1. 3-atom Ru cluster adsorbed on F-passivated Si(100)-2×1, one F bonded to every dimer atom, lowest form found, including any reaction with the surface: r2SCAN+rVV10 (remark: an atom lies within the surface; it reacts with the surface, and a lower structure may well be missing) shortest Ru-Ru distance within the cluster 2.83 Å, shortest distance to a surface Si atom 2.31 Å, net Bader charge on the cluster -2.52 e, net Hirshfeld spin moment on the cluster 0.0 μB, adhesion energy against the free cluster frozen in this shape (positive if bound) 12.42 eV
2. formation of [MoOF6]²⁻(aq) and H⁺(aq) from [MoF6(OH)]⁻(aq): LC-ωPBE-D3(BJ)/SMD//B3LYP-D4 with no outer waters and a literature proton hydration energy (remark: the same calculation in ωB97M-V/SMD missed its lab check; the method's mean absolute error on like measurements is 4.1 log units) pKa at 25 °C -11.8
3. Cu(100), with half a layer of Cl in fourfold hollows (c(2×2)), (dimethylamino)trimethylsilane adsorbed, 1.01 nm² cell: transition-state theory on rev-vdW-DF2//r2SCAN+rVV10 (remark: not checked against measurements) Arrhenius activation energy of molecular desorption (250 °C) 0.45 eV, log10 of the rate constant of molecular desorption in s⁻¹ (150 °C) 11.5, log10 of the rate constant of molecular desorption in s⁻¹ (250 °C) 12.6
4. surface reaction SiHI* → SiH* + I* on the Ni-terminated δ-Ni2Si(100) surface (axes b < a < c): rev-vdW-DF2 Si-I distance in the transition state (breaking bond) 4.03 Å, magnitude of the transition state's imaginary frequency (rigid slab) 29 cm-1, net Bader charge on the adsorbate in the transition state 0.02 e, zero-point correction to the forward barrier -0.03 eV
5. tetragonal Ni12P5, r2SCAN structure: PBEsol + Boltzmann transport with a constant mean free path (remark: the same calculation in r2SCAN missed its lab check) ordinary weak-field Hall coefficient at 295 K (negative if electron-like) (field along a) -0.043 ×10⁻¹⁰ m³/C, ordinary weak-field Hall coefficient at 295 K (negative if electron-like) (field along c) -0.104 ×10⁻¹⁰ m³/C, ordinary weak-field Hall coefficient at 295 K (negative if electron-like) (averaged over directions) -0.063 ×10⁻¹⁰ m³/C
6. InGaZnO4 in the amorphous state, Ga atom (bonded to 4 O; 3.11 Å from the defect) at interstitial H (charge -1; as a hydroxyl; nearest metals Zn at 2.4 Å, Ga at 2.5 Å, Ga at 2.7 Å, Zn at 2.9 Å and Zn at 2.9 Å): LAK on r2SCAN geometries (remark: such values missed their lab check; a learned potential made the glass; it may ionize in a larger cell; metals trap two of the electrons, and in HSE06 such forms are almost never as stable as charge +1) quadrupole coupling C_Q of ⁷¹Ga 39.9 MHz
7. cyclo[CCH2CH2CHCHCH2CH2CH] adsorbed on Ir(111) precovered with 3.9 O per nm², 1.03 nm² cell: rev-vdW-DF2 (remark: this method missed its lab check on clean surfaces) formation energy (against CH4(g) and H2(g)) 6.50 eV, change in adsorption energy from the clean surface (positive if weaker) 0.31 eV
8. Si0.5Ge0.5(100)-(2×1), with one F on each dimer atom, etch step (*Ge)2GeF2 + HF(g) → (*Ge)GeF3 + *GeH (HF breaking the Ge-Ge back bond; once the site has reacted with 1 F2), 1.22 nm² cell: r2SCAN+rVV10 (remark: not checked against measurements; one random arrangement of the alloy) adsorption energy before reaction (negative if bound) -0.56 eV, reaction energy (from the separated reactants to the product) -0.11 eV
9. gaseous AlF2I, 10 Pa in 100 Pa of N2: unimolecular rate theory on r2SCAN-D4//PBE0-D3(BJ) (remark: the same calculation in ωB97M-V missed its lab check on main-group rates) log10 of an upper bound on the total one-step unimolecular decomposition rate in s⁻¹ (100 °C) -32.1, log10 of an upper bound on the total one-step unimolecular decomposition rate in s⁻¹ (200 °C) -22.8, log10 of an upper bound on the total one-step unimolecular decomposition rate in s⁻¹ (300 °C) -16.8, log10 of an upper bound on the total one-step unimolecular decomposition rate in s⁻¹ (400 °C) -12.6
10. bare α-Al2O3(0001), band of the C-H stretch of CH3 bonded to N (the 2nd highest in wavenumber of 3 such; 2 modes per cell) at the reacting site after the step SiMe3(NMe2) → SiMe3* + NMe2*, 1.4 nm² cell: r2SCAN+rVV10 (remark: the product may have lower forms) mean length of the stretching bonds 1.104 Å, Cartesian force constant between the bond's two atoms (along the bond) 26.5 eV/Å²
11. MgO, missing magnesium atom (V(Mg)), charge +2, spin 2, about D4h symmetry, nucleus: Mg with 6 O at 2.06 to 2.13 Å, 2.13 Å from the atom with the most spin, mean of 4 alike: r2SCAN on HSE06 geometries (remark: HSE06, which gave the structure, may spread the hole too far) quadrupole coupling eQVzz/h of ²⁵Mg -1.99 MHz, net spin on the atom (in its Voronoi cell) -0.009 electrons
12. SiC (polytype 4H, P63mc) with 7.6×10²⁰ cm⁻³ of P impurities at 1.56% occupancy of the C sublattice, periodic array of neutral dopants, site beside 4 Si (hexagonal), at the undoped r2SCAN lattice, site symmetry 3m, no spin-orbit coupling: LAK on r2SCAN geometries (remark: not checked against measurements; another form is close in energy, and other methods may prefer it) number of free electrons per dopant 1